Relaxed structures from a DFT study of interstitial H in amorphous In-La oxide (In:La = 5:1)

They can include metastable forms and reference structures, such as a clean host or a free molecule. Learned potentials proposed many of the starting structures, and made any amorphous part.

A periodic cell (HIn50La10O90, charge +1), relaxed in r2SCAN:
151
Lattice="12.7858 0 0 0 12.7858 0 0 0 12.7858" pbc="T T T"
La 3.887 12.488 0.04
La 8.295 7.547 0.08
In 0.677 5.815 0.179
O 9.374 11.919 0.309
In 3.945 3.776 0.371
O 1.812 1.006 0.645
O 12.75 3.984 0.798
O 12.269 7.554 0.791
In 6.986 11.045 0.818
In 0.375 12.213 0.842
O 6.445 0.218 0.869
In 1.171 8.896 0.866
O 5.01 10.352 1.201
O 6.055 3.033 1.341
La 4.268 7.766 1.368
O 11.398 1.158 1.462
O 8.222 9.594 1.511
In 6.577 5.078 1.596
O 4.491 5.411 1.626
O 12.387 10.336 1.578
In 10.221 10.436 1.614
O 9.764 3.7 1.709
O 1.896 6.624 1.655
O 6.673 7.207 1.911
O 9.527 6.785 2.147
La 8.802 1.182 2.2
O 3.296 2.955 2.281
In 11.705 3.116 2.376
O 3.938 0.107 2.483
O 2.392 9.398 2.482
In 2.131 1.26 2.861
In 5.144 1.896 2.928
In 11.485 7.372 2.856
O 0.72 12.447 2.939
La 1.93 4.807 3.137
In 4.09 10.75 3.055
O 9.902 12.019 3.118
In 8.248 8.373 3.166
In 9.544 5.04 3.284
O 11.849 5.162 3.347
O 10.321 9.138 3.321
O 7.439 4.77 3.464
In 0.636 10.394 3.531
O 0.551 2.531 3.554
In 11.633 0.349 3.687
O 7.075 1.429 3.757
O 4.677 8.657 3.838
O 10.309 2.05 3.946
O 0.31 8.31 4.131
O 7.766 10.298 4.24
O 2.975 6.37 4.472
In 2.625 8.419 4.602
O 5.118 3.161 4.667
La 5.394 6.184 4.7
O 5.124 11.381 4.738
O 7.483 7.516 4.813
O 2.38 10.586 4.752
O 11.872 11.06 4.761
In 9.716 10.694 4.906
O 2.693 1.284 4.961
In 7.215 3.339 4.961
O 10.587 6.846 4.98
O 9.626 4.428 5.334
In 6.116 9.477 5.281
O 1.116 4.481 5.441
In 11.779 5.011 5.588
O 12.152 0.905 5.705
La 7.022 12.679 5.75
In 0.908 2.367 5.802
In 3.404 12.142 5.826
In 11.857 8.298 5.866
In 8.719 6.326 5.975
In 10.136 1.99 6.101
O 6.973 5.089 6.203
O 9.477 12.499 6.164
O 7.981 2.18 6.428
In 4.11 2.594 6.459
O 5.61 7.792 6.507
O 10.145 9.36 6.549
O 4.105 4.924 6.576
In 2.212 5.872 6.643
In 12.45 11.811 6.562
O 2.552 8.052 6.699
O 4.838 0.553 6.829
O 12.621 6.545 6.842
O 11.77 3.251 6.898
O 6.936 10.57 6.916
O 1.636 12.144 7.085
O 12.776 9.628 7.282
O 2.25 2.405 7.462
O 3.883 10.557 7.457
O 8.586 7.177 7.818
In 5.79 5.145 7.881
In 1.924 9.984 7.881
In 4.353 8.348 7.998
In 7.71 9.021 8.049
O 5.468 3.06 8.179
O 7.343 0.215 8.277
O 11.37 11.771 8.275
O 9.728 1.827 8.352
In 9.33 12.411 8.377
In 10.97 9.558 8.53
In 7.583 2.387 8.569
In 1.999 0.7 8.665
O 1.823 5.672 8.714
La 5.366 11.848 8.827
In 12.675 6.329 8.928
In 11.46 2.693 9.026
O 5.907 9.369 9.059
O 9.031 10.261 9.136
O 4.968 6.522 9.18
O 7.611 4.69 9.285
O 11.176 4.801 9.327
O 10.987 7.57 9.362
O 2.746 8.643 9.407
O 0.239 1.408 9.591
In 9.189 6.236 9.574
O 1.515 11.347 9.651
O 3.708 0.739 9.787
In 4.691 2.549 10.113
In 12.317 11.962 10.134
H 11.128 4.893 10.304
O 6.663 1.883 10.412
O 10.025 12.505 10.432
O 11.671 9.961 10.536
La 2.996 6.347 10.606
O 7.702 7.411 10.558
In 6.368 5.747 10.84
O 0.341 6.66 11.035
In 2.532 10.014 10.994
O 4.74 4.446 11.117
In 5.794 9.097 11.053
O 4.484 10.819 11.065
In 9.394 10.65 11.242
O 11.06 2.827 11.283
In 11.486 7.941 11.487
O 10.097 5.967 11.565
O 7.372 10.211 11.73
O 12.338 0.157 11.919
La 0.691 2.45 11.989
O 5.304 7.342 12
In 10.355 0.885 12.143
O 2.181 4.453 12.086
O 4.416 1.934 12.199
O 2.569 8.254 12.232
In 6.656 1.915 12.445
In 9.585 4.078 12.42
O 7.599 5.054 12.537
O 10.074 9.073 12.502
O 8.726 2.103 12.667
O 1.85 10.911 12.779

A periodic cell (HIn50La10O90, charge +1), relaxed in HSE06:
151
Lattice="12.7858 0 0 0 12.7858 0 0 0 12.7858" pbc="T T T"
La 8.309 7.531 0.101
La 3.909 12.486 0.059
In 0.688 5.814 0.181
In 3.922 3.758 0.349
O 9.407 11.897 0.304
O 1.816 1.012 0.638
O 6.421 0.162 0.794
O 12.723 4.002 0.787
O 12.287 7.555 0.815
In 6.968 11.003 0.806
In 0.408 12.207 0.828
In 1.169 8.903 0.869
O 4.998 10.346 1.22
O 6.056 3.009 1.345
La 4.263 7.746 1.348
O 11.388 1.19 1.47
O 4.499 5.402 1.545
O 8.231 9.597 1.522
In 6.561 5.063 1.593
O 12.399 10.349 1.572
In 10.23 10.442 1.618
O 9.764 3.715 1.716
O 1.916 6.578 1.653
O 6.673 7.201 1.874
La 8.834 1.193 2.226
O 9.529 6.797 2.172
O 3.298 2.967 2.284
In 11.706 3.139 2.378
O 3.947 0.119 2.477
O 2.381 9.378 2.485
In 2.136 1.266 2.85
In 5.148 1.904 2.936
In 11.483 7.375 2.879
O 0.721 12.452 2.919
In 4.079 10.743 3.058
O 9.929 12.026 3.123
La 1.939 4.808 3.151
In 8.265 8.385 3.173
In 9.52 5.049 3.281
O 10.332 9.151 3.312
O 11.831 5.168 3.362
O 0.56 2.545 3.538
O 7.417 4.759 3.457
In 0.636 10.4 3.529
In 11.653 0.361 3.678
O 7.084 1.429 3.752
O 4.672 8.662 3.838
O 10.32 2.047 3.959
O 0.308 8.328 4.148
O 7.794 10.285 4.266
O 2.989 6.369 4.463
In 2.627 8.415 4.602
O 5.124 3.119 4.694
La 5.401 6.222 4.739
O 2.394 10.592 4.722
O 5.122 11.39 4.725
O 7.492 7.502 4.79
O 11.894 11.078 4.771
O 2.673 1.263 4.946
In 9.741 10.708 4.906
In 7.206 3.354 4.972
O 10.597 6.873 4.998
O 9.607 4.476 5.318
In 6.108 9.509 5.262
O 1.102 4.491 5.45
In 11.762 5.018 5.592
O 12.169 0.902 5.698
In 0.909 2.372 5.776
In 3.393 12.141 5.819
La 7.019 12.695 5.755
In 11.879 8.295 5.888
In 8.718 6.346 5.981
In 10.14 1.96 6.104
O 6.965 5.107 6.213
O 9.47 12.504 6.177
O 7.992 2.192 6.423
In 4.114 2.58 6.47
O 5.616 7.842 6.487
O 10.185 9.388 6.548
O 4.108 4.925 6.583
In 12.461 11.816 6.574
In 2.216 5.863 6.653
O 2.561 8.035 6.693
O 4.838 0.54 6.809
O 11.736 3.244 6.884
O 12.597 6.535 6.862
O 6.918 10.596 6.903
O 1.639 12.147 7.108
O 0.005 9.629 7.304
O 2.246 2.399 7.428
O 3.866 10.553 7.45
O 8.585 7.218 7.815
In 5.787 5.126 7.895
In 1.925 9.99 7.917
In 4.355 8.343 7.988
In 7.71 9.06 8.017
O 5.478 3.048 8.175
O 7.339 0.209 8.287
O 11.381 11.782 8.284
O 9.723 1.819 8.36
In 9.33 12.408 8.391
In 10.974 9.558 8.534
In 7.582 2.365 8.562
In 1.989 0.728 8.665
O 1.81 5.694 8.715
La 5.343 11.834 8.798
In 12.657 6.312 8.939
In 11.449 2.69 9.025
O 5.915 9.37 9.038
O 9.036 10.262 9.129
O 4.951 6.52 9.158
O 7.59 4.733 9.285
O 11.189 4.783 9.335
O 10.979 7.566 9.374
O 2.77 8.655 9.412
O 0.246 1.438 9.601
In 9.151 6.269 9.582
O 3.727 0.756 9.726
O 1.514 11.333 9.679
In 4.716 2.542 10.116
In 12.32 11.945 10.146
H 11.085 4.898 10.302
O 6.698 1.953 10.429
O 10.021 12.486 10.441
O 11.653 9.957 10.533
La 2.994 6.346 10.596
O 7.672 7.401 10.6
In 6.35 5.74 10.856
O 0.326 6.657 11.046
In 5.824 9.076 11.023
In 2.567 10.012 11.01
O 4.72 4.445 11.088
O 4.511 10.814 11.065
In 9.402 10.632 11.246
O 11.032 2.802 11.292
O 10.076 5.931 11.543
In 11.486 7.931 11.489
O 7.393 10.162 11.742
O 12.333 0.144 11.925
La 0.647 2.452 12.009
O 5.246 7.352 11.961
In 10.349 0.866 12.149
O 2.163 4.431 12.07
O 4.429 1.927 12.186
O 2.54 8.251 12.235
In 9.57 4.056 12.425
In 6.663 1.895 12.457
O 7.591 5.049 12.546
O 10.078 9.049 12.496
O 8.726 2.079 12.705
O 1.878 10.913 12.783

A periodic cell (HIn50La10O90, charge +1), relaxed in r2SCAN:
151
Lattice="12.7858 0 0 0 12.7858 0 0 0 12.7858" pbc="T T T"
La 8.245 7.644 0.056
O 1.907 10.931 0.076
La 3.938 12.552 0.066
In 0.574 5.779 0.26
O 9.364 11.892 0.319
In 3.94 3.792 0.38
O 12.272 4.021 0.547
O 1.841 1.04 0.649
O 12.247 7.586 0.825
O 6.519 0.278 0.867
In 1.19 8.875 0.938
In 7.051 11.101 0.863
In 0.42 12.223 0.869
O 5.073 10.363 1.209
O 6.176 3.053 1.409
La 4.274 7.771 1.418
O 11.446 1.159 1.485
O 4.474 5.416 1.645
O 8.245 9.609 1.551
O 12.418 10.342 1.609
In 10.249 10.433 1.637
In 6.557 5.105 1.687
O 1.845 6.602 1.679
O 9.742 3.652 1.827
O 6.669 7.226 1.925
La 8.828 1.23 2.227
O 9.514 6.804 2.159
O 3.376 2.939 2.298
O 3.99 0.101 2.508
In 11.733 3.113 2.453
O 2.454 9.375 2.52
In 2.183 1.264 2.876
In 5.206 1.901 2.945
In 11.488 7.376 2.891
O 0.765 12.457 2.961
In 4.159 10.746 3.077
O 9.907 12.011 3.12
La 2.062 4.829 3.205
In 8.261 8.374 3.195
In 9.548 5.075 3.317
O 11.881 5.162 3.332
O 10.337 9.14 3.343
O 0.653 2.614 3.516
O 7.435 4.828 3.534
In 0.675 10.396 3.556
In 11.645 0.301 3.693
O 7.113 1.432 3.802
O 4.734 8.684 3.907
O 10.37 2.026 3.981
O 0.349 8.313 4.152
O 7.785 10.314 4.283
O 3.062 6.412 4.448
O 5.141 3.165 4.696
In 2.665 8.433 4.658
La 5.435 6.23 4.786
O 2.404 10.582 4.778
O 11.894 11.054 4.762
O 5.154 11.39 4.779
O 7.527 7.533 4.863
In 9.743 10.672 4.931
O 2.712 1.286 4.976
In 7.239 3.359 5.003
O 10.626 6.835 4.984
O 9.628 4.436 5.349
In 6.169 9.489 5.364
O 1.148 4.514 5.461
In 11.794 5.012 5.614
O 12.208 0.874 5.683
In 0.92 2.379 5.804
In 3.414 12.138 5.843
La 7.046 12.665 5.781
In 11.916 8.275 5.897
In 8.754 6.332 6.04
In 10.16 1.951 6.12
O 9.493 12.488 6.166
O 6.985 5.097 6.253
O 7.994 2.17 6.448
In 4.116 2.583 6.465
O 4.072 4.944 6.602
O 5.697 7.813 6.624
O 10.21 9.335 6.55
In 12.473 11.795 6.574
O 2.576 8.012 6.747
O 11.822 3.211 6.832
In 2.165 5.862 6.761
O 4.832 0.534 6.869
O 12.629 6.531 6.902
O 6.974 10.543 7.017
O 1.658 12.146 7.108
O 0.019 9.633 7.303
O 2.261 2.428 7.46
O 3.889 10.537 7.475
In 5.753 5.113 7.901
O 8.671 7.159 7.884
In 1.928 10.004 7.938
In 4.342 8.361 8.045
O 5.446 3.025 8.182
In 7.651 8.92 8.2
O 7.347 0.218 8.302
O 9.75 1.794 8.341
O 11.355 11.735 8.263
In 9.326 12.386 8.378
In 10.968 9.509 8.545
In 7.598 2.4 8.584
In 2.021 0.731 8.666
O 1.694 5.605 8.811
La 5.364 11.867 8.835
In 11.43 2.792 9.003
In 12.484 6.152 9.006
O 10.911 4.804 9.119
O 4.85 6.515 9.167
O 5.857 9.382 9.165
O 9.035 10.224 9.16
O 7.479 4.675 9.285
O 0.237 1.416 9.55
O 10.956 7.572 9.516
O 2.729 8.671 9.468
In 9.22 6.053 9.618
O 1.53 11.389 9.672
O 3.69 0.791 9.852
In 4.719 2.58 10.147
In 12.318 12.011 10.091
O 6.695 1.907 10.437
O 10.027 12.466 10.432
O 7.723 7.379 10.52
O 11.763 9.992 10.52
La 2.867 6.362 10.64
In 6.229 5.872 10.757
In 2.478 10.063 11.044
O 4.619 4.502 11.108
O 0.285 6.609 11.11
O 4.428 10.917 11.091
O 11.192 2.63 11.19
In 5.665 9.22 11.169
In 9.37 10.637 11.237
In 11.61 8.097 11.502
O 9.655 5.738 11.773
O 7.373 10.158 11.798
O 12.364 0.102 11.932
La 0.719 2.388 11.904
O 5.28 7.414 12.035
In 10.374 0.798 12.155
O 4.513 1.986 12.245
H 8.243 5.204 12.189
O 2.08 4.396 12.258
O 2.542 8.277 12.259
In 6.774 2.018 12.464
In 10.21 3.921 12.538
O 7.285 5.063 12.479
O 10.094 9.096 12.498
O 8.865 2.15 12.679

A periodic cell (HIn50La10O90, charge +1), relaxed in HSE06:
151
Lattice="12.7858 0 0 0 12.7858 0 0 0 12.7858" pbc="T T T"
La 8.24 7.596 0.111
O 1.97 10.932 0.097
La 3.968 12.523 0.079
In 0.514 5.754 0.245
In 3.835 3.738 0.283
O 9.379 11.839 0.31
O 12.214 4.017 0.544
O 1.846 1.038 0.636
O 6.495 0.207 0.797
O 12.231 7.576 0.863
In 7.041 11.05 0.857
In 0.476 12.187 0.852
In 1.185 8.823 0.969
O 5.066 10.367 1.233
O 4.458 5.339 1.425
O 11.43 1.202 1.495
O 6.318 2.948 1.486
La 4.256 7.691 1.471
O 1.828 6.523 1.613
O 8.245 9.588 1.578
O 12.446 10.331 1.606
In 10.261 10.428 1.639
In 6.496 5.03 1.689
O 9.714 3.656 1.847
O 6.612 7.163 1.944
O 9.499 6.821 2.207
La 8.834 1.264 2.259
O 3.402 2.926 2.267
O 3.989 0.111 2.495
In 11.717 3.142 2.468
O 2.468 9.326 2.518
In 2.184 1.274 2.854
In 5.226 1.861 2.943
In 11.476 7.37 2.932
O 0.768 12.46 2.937
In 4.171 10.761 3.085
O 9.942 12.015 3.12
La 2.179 4.833 3.174
In 8.296 8.41 3.24
In 9.488 5.08 3.318
O 11.824 5.165 3.343
O 10.367 9.159 3.342
O 0.662 2.635 3.496
O 7.379 4.825 3.546
In 0.694 10.4 3.558
In 11.664 0.318 3.672
O 7.137 1.42 3.832
O 10.382 2.031 3.994
O 3.361 6.536 3.967
O 4.8 8.805 3.962
O 0.39 8.322 4.176
O 7.832 10.306 4.338
In 2.703 8.406 4.612
O 5.133 3.066 4.711
O 2.446 10.589 4.735
La 5.539 6.378 4.834
O 11.936 11.076 4.775
O 5.166 11.504 4.762
O 7.631 7.495 4.869
In 9.787 10.704 4.939
O 2.677 1.274 4.962
In 7.193 3.382 5.024
O 10.694 6.876 5.031
O 9.635 4.495 5.341
O 1.194 4.585 5.413
In 6.147 9.647 5.383
In 11.812 5.046 5.59
O 12.22 0.886 5.671
In 0.911 2.414 5.746
In 3.393 12.154 5.829
La 7.054 12.75 5.818
In 11.991 8.282 5.936
In 10.177 1.956 6.119
In 8.805 6.331 6.092
O 9.494 12.506 6.185
O 6.99 5.116 6.284
O 8.015 2.223 6.454
In 4.105 2.564 6.462
O 10.287 9.369 6.545
O 4.066 4.968 6.551
O 2.703 7.822 6.631
In 12.477 11.822 6.586
O 5.842 7.966 6.675
O 11.832 3.243 6.8
O 4.793 0.525 6.893
In 2.145 5.771 6.883
O 12.643 6.518 6.951
O 6.946 10.654 7.045
O 1.656 12.184 7.15
O 0.071 9.644 7.337
O 2.235 2.479 7.41
O 3.862 10.506 7.438
In 5.725 5.09 7.9
O 8.677 7.195 7.913
In 4.33 8.351 8.012
In 1.924 10.105 8.031
In 7.602 8.944 8.119
O 5.435 3.02 8.159
O 7.345 0.26 8.329
O 9.764 1.8 8.328
O 11.362 11.746 8.271
In 9.319 12.393 8.392
In 10.949 9.509 8.547
In 7.61 2.426 8.589
In 2.008 0.82 8.658
La 5.354 11.852 8.808
O 1.641 5.563 8.884
In 11.414 2.805 9.013
In 12.437 6.147 9.039
O 10.875 4.802 9.144
O 4.818 6.511 9.132
O 5.846 9.387 9.148
O 9.011 10.216 9.135
O 7.447 4.689 9.28
O 2.725 8.683 9.44
O 10.935 7.578 9.54
O 0.234 1.447 9.566
In 9.172 6.065 9.652
O 1.525 11.391 9.742
O 3.695 0.809 9.795
In 4.743 2.565 10.132
In 12.307 12 10.105
O 10.009 12.437 10.44
O 6.725 1.984 10.451
O 11.724 9.994 10.516
O 7.672 7.335 10.599
La 2.849 6.376 10.66
In 6.17 5.858 10.771
O 4.549 4.484 11.032
O 0.245 6.621 11.126
In 5.693 9.175 11.14
In 2.514 10.046 11.075
O 4.454 10.892 11.087
O 11.145 2.596 11.193
In 9.355 10.598 11.225
In 11.607 8.117 11.511
O 9.584 5.674 11.793
O 7.382 10.089 11.82
La 0.636 2.363 11.938
O 12.341 0.062 11.956
O 5.167 7.409 11.996
In 10.354 0.753 12.174
O 4.549 1.975 12.237
O 1.997 4.345 12.201
H 8.166 5.16 12.193
O 2.467 8.268 12.242
In 6.778 1.98 12.477
In 10.166 3.876 12.549
O 7.213 5.042 12.486
O 10.072 9.06 12.494
O 8.864 2.102 12.71

A periodic cell (HIn50La10O90, charge +1), relaxed in r2SCAN:
151
Lattice="12.7858 0 0 0 12.7858 0 0 0 12.7858" pbc="T T T"
O 1.862 10.913 0.028
La 3.896 12.527 0.046
In 0.577 5.784 0.238
La 8.251 7.556 0.166
O 9.347 11.908 0.331
In 3.922 3.748 0.406
O 12.197 4.095 0.536
O 1.798 1.032 0.648
O 12.262 7.584 0.843
In 7.048 11.074 0.842
O 6.464 0.234 0.868
In 1.197 8.867 0.896
In 0.386 12.21 0.861
O 5.046 10.357 1.166
O 6.089 3.021 1.391
La 4.306 7.748 1.423
O 11.418 1.198 1.481
In 6.596 5.056 1.642
O 4.499 5.401 1.617
O 8.216 9.594 1.601
O 12.4 10.336 1.607
In 10.231 10.418 1.636
O 1.864 6.595 1.664
O 9.698 3.697 1.817
O 6.663 7.185 2.047
La 8.823 1.232 2.224
O 9.526 6.807 2.209
O 3.335 2.942 2.319
In 11.698 3.16 2.399
O 3.939 0.102 2.481
O 2.41 9.399 2.512
In 2.131 1.267 2.86
In 11.503 7.378 2.906
In 5.159 1.881 2.957
In 4.109 10.756 3.029
O 0.732 12.446 2.958
O 9.921 12.014 3.129
La 2.039 4.839 3.207
In 8.266 8.38 3.261
In 9.539 5.069 3.356
O 11.871 5.182 3.366
O 10.337 9.145 3.376
O 0.602 2.62 3.498
O 7.428 4.794 3.534
In 0.645 10.384 3.554
In 11.64 0.34 3.686
O 7.086 1.432 3.784
O 4.699 8.709 3.846
O 10.341 2.043 3.975
O 0.33 8.307 4.179
O 7.776 10.312 4.335
O 3.06 6.416 4.48
O 5.115 3.146 4.706
In 2.658 8.441 4.665
O 5.118 11.423 4.726
La 5.465 6.226 4.752
O 2.374 10.583 4.804
O 11.89 11.02 4.811
O 7.561 7.529 4.934
In 9.749 10.706 4.931
O 2.686 1.284 4.959
In 7.206 3.341 5.002
O 10.62 6.841 5.051
In 6.068 9.536 5.314
O 9.657 4.421 5.383
O 1.179 4.507 5.469
In 11.827 5.023 5.642
O 12.215 0.872 5.672
In 0.925 2.383 5.803
In 3.412 12.167 5.826
La 7.048 12.709 5.76
In 11.876 8.295 5.925
In 10.163 1.995 6.114
In 8.764 6.282 6.079
O 9.49 12.5 6.177
O 6.986 5.077 6.268
O 7.992 2.179 6.45
In 4.12 2.604 6.501
O 5.6 7.83 6.507
O 4.109 4.943 6.633
O 10.091 9.348 6.632
In 12.519 11.812 6.58
In 2.216 5.895 6.731
O 11.85 3.202 6.829
O 2.603 8.054 6.762
O 4.849 0.543 6.854
O 12.699 6.558 6.884
O 6.877 10.614 6.967
O 1.702 12.119 7.133
O 0.016 9.634 7.308
O 2.263 2.395 7.474
O 3.96 10.507 7.518
In 5.795 5.124 7.939
O 8.566 7.13 7.917
In 7.923 9.095 7.854
In 1.982 9.939 7.895
In 4.476 8.354 8.103
O 5.467 3.039 8.216
O 7.373 0.226 8.296
O 9.762 1.828 8.335
O 11.409 11.781 8.281
In 9.369 12.43 8.389
In 7.613 2.395 8.604
In 11.04 9.565 8.598
In 1.998 0.714 8.7
O 1.796 5.635 8.799
La 5.413 11.844 8.823
In 11.439 2.808 9.031
O 11.02 4.837 9.019
In 12.596 6.202 8.996
O 9.079 10.283 9.145
O 6.152 9.182 9.178
O 7.596 4.632 9.339
O 5.004 6.488 9.275
O 11.021 7.593 9.41
O 2.83 8.636 9.468
O 0.237 1.448 9.614
In 9.361 6.031 9.566
O 1.493 11.322 9.663
O 3.714 0.723 9.814
H 7.28 7.794 9.883
In 4.701 2.522 10.147
In 12.311 11.989 10.154
O 6.681 1.878 10.445
O 10.015 12.495 10.446
O 7.8 7.275 10.525
O 11.661 9.992 10.613
La 2.946 6.334 10.653
In 6.371 5.633 10.924
In 2.483 10.026 11.018
O 4.438 10.884 11.024
O 0.363 6.671 11.095
O 11.028 2.768 11.214
O 4.664 4.432 11.159
In 5.658 9.217 11.182
In 9.407 10.632 11.258
In 11.448 7.908 11.534
O 10.041 6.084 11.676
O 7.395 10.124 11.791
O 12.307 0.145 11.954
La 0.584 2.444 11.981
In 10.316 0.88 12.139
O 5.489 7.38 12.087
O 4.462 1.935 12.234
O 2.081 4.376 12.25
O 2.654 8.278 12.273
In 6.72 1.957 12.477
In 9.871 4.137 12.511
O 7.614 5.078 12.587
O 10.05 9.073 12.555
O 8.785 2.168 12.719

A periodic cell (HIn50La10O90, charge +1), relaxed in HSE06:
151
Lattice="12.7858 0 0 0 12.7858 0 0 0 12.7858" pbc="T T T"
O 1.86 10.901 0.035
La 3.898 12.508 0.063
In 0.526 5.754 0.231
La 8.209 7.526 0.221
In 3.845 3.675 0.325
O 9.35 11.863 0.321
O 12.136 4.087 0.524
O 1.788 1.025 0.629
O 6.434 0.182 0.806
In 7.048 11.048 0.836
In 0.394 12.197 0.844
O 12.255 7.582 0.875
In 1.192 8.845 0.907
O 5.042 10.359 1.171
O 6.131 2.951 1.415
O 4.463 5.337 1.397
O 11.422 1.223 1.483
La 4.264 7.667 1.494
In 6.52 5.005 1.631
O 1.849 6.528 1.599
O 8.202 9.588 1.637
O 12.412 10.336 1.611
In 10.236 10.409 1.632
O 9.68 3.703 1.84
O 6.582 7.134 2.087
O 9.505 6.83 2.233
La 8.856 1.25 2.252
O 3.36 2.921 2.293
In 11.686 3.183 2.419
O 3.931 0.104 2.464
O 2.433 9.364 2.504
In 2.127 1.278 2.834
In 11.492 7.37 2.936
O 0.738 12.451 2.934
In 5.184 1.839 2.952
In 4.126 10.77 3.029
O 9.944 12.008 3.134
La 2.172 4.851 3.17
In 9.459 5.093 3.347
In 8.298 8.429 3.31
O 11.833 5.188 3.353
O 10.368 9.158 3.369
O 0.613 2.645 3.484
O 7.358 4.762 3.521
In 0.672 10.391 3.551
In 11.661 0.336 3.685
O 7.119 1.427 3.792
O 4.771 8.845 3.935
O 10.367 2.032 3.984
O 3.372 6.547 3.993
O 0.391 8.318 4.195
O 7.82 10.261 4.437
In 2.699 8.418 4.62
O 5.115 3.033 4.731
O 5.128 11.569 4.697
La 5.603 6.382 4.796
O 2.42 10.588 4.765
O 11.94 11.061 4.81
O 2.644 1.276 4.935
O 7.717 7.368 4.869
In 7.172 3.366 5.02
In 9.798 10.721 4.952
O 10.719 6.858 5.09
O 9.662 4.461 5.35
O 1.247 4.588 5.412
In 6.019 9.745 5.377
In 11.867 5.055 5.591
O 12.225 0.88 5.683
In 0.915 2.421 5.736
La 7.06 0.018 5.809
In 3.379 12.203 5.797
In 11.982 8.291 5.955
In 10.187 2.003 6.11
In 8.852 6.266 6.147
O 9.48 12.511 6.19
O 7.005 5.093 6.304
O 8.016 2.229 6.454
In 4.115 2.593 6.503
O 4.116 4.993 6.585
O 5.903 8.028 6.63
O 10.235 9.362 6.581
In 12.52 11.822 6.603
O 2.758 7.885 6.668
O 11.865 3.25 6.772
O 4.802 0.536 6.879
In 2.198 5.814 6.864
O 12.746 6.536 6.937
O 6.861 10.738 7.039
O 1.703 12.156 7.164
O 0.08 9.639 7.343
O 2.239 2.458 7.412
O 3.949 10.463 7.465
In 5.78 5.101 7.941
O 8.633 7.18 7.94
In 7.723 9.051 7.885
In 1.993 10.01 7.96
In 4.463 8.322 8.078
O 5.459 3.037 8.193
O 7.357 0.282 8.328
O 9.782 1.824 8.314
O 11.391 11.765 8.286
In 9.338 12.41 8.388
In 7.634 2.421 8.613
In 10.977 9.529 8.571
In 1.973 0.813 8.671
La 5.375 11.85 8.798
O 1.759 5.584 8.887
In 11.424 2.812 9.038
O 10.995 4.826 9.045
In 12.566 6.185 9.038
O 9.018 10.241 9.097
O 4.964 6.481 9.237
O 6.061 9.205 9.236
O 7.575 4.652 9.341
O 11.013 7.577 9.438
O 2.809 8.639 9.441
O 0.236 1.495 9.615
In 9.337 6.035 9.596
O 3.699 0.759 9.741
O 1.468 11.298 9.701
H 7.255 7.803 9.967
In 4.722 2.514 10.13
In 12.284 11.931 10.156
O 9.961 12.454 10.439
O 6.71 1.971 10.462
O 7.77 7.249 10.57
O 11.575 9.972 10.591
La 2.941 6.335 10.693
In 6.332 5.624 10.945
In 2.475 10.01 11.036
O 4.408 10.897 11.029
O 4.619 4.421 11.094
O 0.327 6.674 11.122
O 10.986 2.729 11.21
In 5.606 9.228 11.24
In 9.377 10.579 11.232
In 11.408 7.887 11.557
O 10.007 6.048 11.697
O 7.383 10.069 11.812
O 12.271 0.103 11.943
La 0.511 2.415 11.998
In 10.28 0.834 12.127
O 5.426 7.375 12.081
O 4.478 1.905 12.202
O 2.011 4.315 12.211
O 2.624 8.273 12.27
In 6.729 1.927 12.486
In 9.876 4.104 12.531
O 7.56 5.086 12.604
O 10.01 9.038 12.56
O 8.79 2.135 12.75
